| Compound | Symmetry | Method | Result |
|---|---|---|---|
| Au₄BaBi₂Ca | R3̄m | r²SCAN+rVV10 | electric field gradient (EFG) V_zz at barium nuclei 0.03 ×10²¹ V/m²; electric field gradient (EFG) V_zz at calcium nuclei 0.25 ×10²¹ V/m²; EFG asymmetry (Ca) 0.00; Ca quadrupolar coupling magnitude 0.246 MHz; highest nuclear quadrupole resonance frequency of calcium 0.053 MHz; electric field gradient (EFG) V_zz at bismuth nuclei -18.0 ×10²¹ V/m² |
| Ba₆OSb₃ | Cmc2₁ | r²SCAN+rVV10 | electric field gradient (EFG) V_zz at oxygen nuclei -0.68 ×10²¹ V/m²; EFG asymmetry (O) 0.09; O quadrupolar coupling magnitude 0.422 MHz; highest nuclear quadrupole resonance frequency of oxygen 0.126 MHz |
| C₃₉H₃₁NO₄S | P1 | r²SCAN+rVV10 | electric field gradient (EFG) V_zz at nitrogen nuclei -12.7 ×10²¹ V/m²; EFG asymmetry (N) 0.08; N quadrupolar coupling magnitude 6.27 MHz; highest nuclear quadrupole resonance frequency of nitrogen 4.83 MHz; electric field gradient (EFG) V_zz at sulfur nuclei 4.53 ×10²¹ V/m²; EFG asymmetry (S) 0.05 |
| NbS₈Ta₃ | R3̄m | r²SCAN+rVV10 | electric field gradient (EFG) V_zz at tantalum nuclei -16.1 ×10²¹ V/m²; EFG asymmetry (Ta) 0.04; Ta quadrupolar coupling magnitude 1236 MHz; highest nuclear quadrupole resonance frequency of tantalum 265 MHz; electric field gradient (EFG) V_zz at niobium nuclei -6.52 ×10²¹ V/m²; EFG asymmetry (Nb) 0.00 |
| Ba2NiPuO6 | Fm-3m | r²SCAN+U | electric field gradient (EFG) V_zz at barium nuclei 0.97 ×10²¹ V/m²; EFG asymmetry (Ba) 0.00; Ba quadrupolar coupling magnitude 5.53 MHz; highest nuclear quadrupole resonance frequency of barium 2.77 MHz; electric field gradient (EFG) V_zz at nickel nuclei 0.20 ×10²¹ V/m²; EFG asymmetry (Ni) 0.00 |
| NbSbZr | Pnma | r2SCAN meta-GGA | electric field gradient (EFG) V_zz at zirconium nuclei 3.65 ×10²¹ V/m²; EFG asymmetry (Zr) 0.83; Zr quadrupolar coupling magnitude 15.5 MHz; highest nuclear quadrupole resonance frequency of zirconium 4.23 MHz; electric field gradient (EFG) V_zz at niobium nuclei -6.29 ×10²¹ V/m²; EFG asymmetry (Nb) 0.55 |
| Ag₂S₄SbSn | Pmn2₁ | r²SCAN+rVV10 | electric field gradient (EFG) V_zz at silver nuclei 1.07 ×10²¹ V/m²; EFG asymmetry (Ag) 0.42; electric field gradient (EFG) V_zz at tin nuclei -7.24 ×10²¹ V/m²; EFG asymmetry (Sn) 0.21; electric field gradient (EFG) V_zz at antimony nuclei 8.25 ×10²¹ V/m²; EFG asymmetry (Sb) 0.75 |
| NPtZr₂ | Cmcm | r2SCAN meta-GGA | electric field gradient (EFG) V_zz at nitrogen nuclei 0.60 ×10²¹ V/m²; EFG asymmetry (N) 0.30; N quadrupolar coupling magnitude 0.297 MHz; highest nuclear quadrupole resonance frequency of nitrogen 0.245 MHz |
| B₆Hf₂Y | P6/mmm | r2SCAN meta-GGA | electric field gradient (EFG) V_zz at boron nuclei -0.32 ×10²¹ V/m²; EFG asymmetry (B) 0.25; B quadrupolar coupling magnitude 0.318 MHz; highest nuclear quadrupole resonance frequency of boron 0.161 MHz |
| HfTi3Ru4 | Pmmm | r2SCAN meta-GGA | electric field gradient (EFG) V_zz at hafnium nuclei -1.69 ×10²¹ V/m²; EFG asymmetry (Hf) 0.09; Hf quadrupolar coupling magnitude 138 MHz; highest nuclear quadrupole resonance frequency of hafnium 29.5 MHz |
| La8P3SeS4 | R-3m | r²SCAN+rVV10 | electric field gradient (EFG) V_zz at phosphorus nuclei -0.41 ×10²¹ V/m²; EFG asymmetry (P) 0.48; electric field gradient (EFG) V_zz at selenium nuclei 1.45 ×10²¹ V/m²; EFG asymmetry (Se) 0.00 |
| K₃Po₂S | P6̄2m | r²SCAN+rVV10 | electric field gradient (EFG) V_zz at polonium nuclei 163 ×10²¹ V/m²; EFG asymmetry (Po) 0.00; electric field gradient (EFG) V_zz at sulfur nuclei 28.9 ×10²¹ V/m²; EFG asymmetry (S) 0.00; S quadrupolar coupling magnitude 48.5 MHz; highest nuclear quadrupole resonance frequency of sulfur 24.2 MHz |
| Ge₄Ni₃Rh | Pm | r2SCAN meta-GGA | electric field gradient (EFG) V_zz at rhodium nuclei -3.15 ×10²¹ V/m²; EFG asymmetry (Rh) 0.98 |
| InS₅Sr₂Zr | Cmc2₁ | r2SCAN meta-GGA | electric field gradient (EFG) V_zz at indium nuclei 14.5 ×10²¹ V/m²; EFG asymmetry (In) 0.68; In quadrupolar coupling magnitude 270 MHz; highest nuclear quadrupole resonance frequency of indium 43.3 MHz; electric field gradient (EFG) V_zz at zirconium nuclei -6.05 ×10²¹ V/m²; EFG asymmetry (Zr) 0.64 |
| Mn3Co2 | R-3m | r2SCAN meta-GGA | electric field gradient (EFG) V_zz at cobalt nuclei 0.58 ×10²¹ V/m²; EFG asymmetry (Co) 0.01; Co quadrupolar coupling magnitude 5.91 MHz; highest nuclear quadrupole resonance frequency of cobalt 1.27 MHz |
| Cu₉ScSn₂ | R3̄m | r2SCAN meta-GGA | electric field gradient (EFG) V_zz at scandium nuclei 3.13 ×10²¹ V/m²; EFG asymmetry (Sc) 0.00; Sc quadrupolar coupling magnitude 16.6 MHz; highest nuclear quadrupole resonance frequency of scandium 3.56 MHz; electric field gradient (EFG) V_zz at tin nuclei -1.69 ×10²¹ V/m²; EFG asymmetry (Sn) 0.00 |
| cubic perovskite CsF₃Yb | Pm3̄m | r2SCAN meta-GGA | electric field gradient (EFG) V_zz at cesium nuclei 0.00 ×10²¹ V/m²; electric field gradient (EFG) V_zz at ytterbium nuclei 0.00 ×10²¹ V/m²; electric field gradient (EFG) V_zz at fluorine nuclei 1.63 ×10²¹ V/m²; EFG asymmetry (F) 0.00 |
| AsF₁₂Rb₆ | R3̄ | r2SCAN meta-GGA | electric field gradient (EFG) V_zz at rubidium nuclei 2.36 ×10²¹ V/m²; EFG asymmetry (Rb) 0.12; Rb quadrupolar coupling magnitude 7.61 MHz; highest nuclear quadrupole resonance frequency of rubidium 3.82 MHz; electric field gradient (EFG) V_zz at arsenic nuclei 0.20 ×10²¹ V/m²; EFG asymmetry (As) 0.00 |
| Pd₃ScSn | Cmcm | r2SCAN meta-GGA | electric field gradient (EFG) V_zz at scandium nuclei -0.14 ×10²¹ V/m²; EFG asymmetry (Sc) 0.36; Sc quadrupolar coupling magnitude 0.723 MHz; highest nuclear quadrupole resonance frequency of scandium 0.153 MHz; electric field gradient (EFG) V_zz at tin nuclei 2.31 ×10²¹ V/m²; EFG asymmetry (Sn) 0.59 |
| Pd5In2Sb | I4/mmm | r2SCAN meta-GGA | electric field gradient (EFG) V_zz at indium nuclei -0.43 ×10²¹ V/m²; EFG asymmetry (In) 0.00; In quadrupolar coupling magnitude 8.00 MHz; highest nuclear quadrupole resonance frequency of indium 1.33 MHz; electric field gradient (EFG) V_zz at antimony nuclei 5.71 ×10²¹ V/m²; EFG asymmetry (Sb) 0.00 |
| MoNb₄SiSn₂ | I4/mcm | r2SCAN meta-GGA | electric field gradient (EFG) V_zz at niobium nuclei 2.10 ×10²¹ V/m²; EFG asymmetry (Nb) 0.89; Nb quadrupolar coupling magnitude 16.2 MHz; highest nuclear quadrupole resonance frequency of niobium 2.52 MHz; electric field gradient (EFG) V_zz at molybdenum nuclei -5.76 ×10²¹ V/m²; EFG asymmetry (Mo) 0.00 |
| B₂NdOs₂ | Fddd | r2SCAN meta-GGA | electric field gradient (EFG) V_zz at boron nuclei -1.33 ×10²¹ V/m²; EFG asymmetry (B) 0.68; B quadrupolar coupling magnitude 1.30 MHz; highest nuclear quadrupole resonance frequency of boron 0.699 MHz |
| FeMnNi₄ | C2/m | r2SCAN meta-GGA | electric field gradient (EFG) V_zz at manganese nuclei -0.34 ×10²¹ V/m²; EFG asymmetry (Mn) 0.16; Mn quadrupolar coupling magnitude 2.68 MHz; highest nuclear quadrupole resonance frequency of manganese 0.800 MHz; electric field gradient (EFG) V_zz at iron nuclei -1.53 ×10²¹ V/m²; EFG asymmetry (Fe) 0.54 |
| Cs₃PuS₈Tm₃ | R3̄m | r²SCAN+rVV10 | electric field gradient (EFG) V_zz at cesium nuclei -16.0 ×10²¹ V/m²; EFG asymmetry (Cs) 0.48; Cs quadrupolar coupling magnitude 1.32 MHz; highest nuclear quadrupole resonance frequency of cesium 0.277 MHz |
| AuIr₃Zn₄ | I4/mmm | r2SCAN meta-GGA | electric field gradient (EFG) V_zz at zinc nuclei -2.01 ×10²¹ V/m²; EFG asymmetry (Zn) 0.60; Zn quadrupolar coupling magnitude 5.94 MHz; highest nuclear quadrupole resonance frequency of zinc 1.68 MHz |
| B₃NbY | P2₁/m | r2SCAN meta-GGA | electric field gradient (EFG) V_zz at yttrium nuclei -5.30 ×10²¹ V/m²; EFG asymmetry (Y) 0.26; electric field gradient (EFG) V_zz at niobium nuclei 7.73 ×10²¹ V/m²; EFG asymmetry (Nb) 0.23; Nb quadrupolar coupling magnitude 59.8 MHz; highest nuclear quadrupole resonance frequency of niobium 9.93 MHz |
| BInTi₂Zr | P4/mmm | r2SCAN meta-GGA | electric field gradient (EFG) V_zz at boron nuclei 0.16 ×10²¹ V/m²; EFG asymmetry (B) 0.30; B quadrupolar coupling magnitude 0.156 MHz; highest nuclear quadrupole resonance frequency of boron 0.079 MHz |
| B₂Mg₂Ni₅Zn | P4/mbm | r2SCAN meta-GGA | electric field gradient (EFG) V_zz at magnesium nuclei -0.41 ×10²¹ V/m²; EFG asymmetry (Mg) 0.70; Mg quadrupolar coupling magnitude 1.99 MHz; highest nuclear quadrupole resonance frequency of magnesium 0.553 MHz; electric field gradient (EFG) V_zz at zinc nuclei 0.34 ×10²¹ V/m²; EFG asymmetry (Zn) 0.00 |
| ScAl2 | P63/mmc | r2SCAN meta-GGA | electric field gradient (EFG) V_zz at scandium nuclei -0.32 ×10²¹ V/m²; EFG asymmetry (Sc) 0.00; Sc quadrupolar coupling magnitude 1.69 MHz; highest nuclear quadrupole resonance frequency of scandium 0.361 MHz |
| Al₄AuLa₂Zn₃ | P4̄m2 | r2SCAN meta-GGA | electric field gradient (EFG) V_zz at lanthanum nuclei 4.53 ×10²¹ V/m²; EFG asymmetry (La) 0.26; La quadrupolar coupling magnitude 22.6 MHz; highest nuclear quadrupole resonance frequency of lanthanum 4.80 MHz |
| AgCl₆Cs₂Sn | I4/mmm | r²SCAN+rVV10 | electric field gradient (EFG) V_zz at cesium nuclei -0.03 ×10²¹ V/m²; electric field gradient (EFG) V_zz at silver nuclei -0.27 ×10²¹ V/m²; EFG asymmetry (Ag) 0.00; electric field gradient (EFG) V_zz at tin nuclei 0.09 ×10²¹ V/m²; EFG asymmetry (Sn) 0.00 |
| AgAuBaTe₂ | Cmme | r²SCAN+rVV10 | electric field gradient (EFG) V_zz at tellurium nuclei 22.5 ×10²¹ V/m²; EFG asymmetry (Te) 0.86 |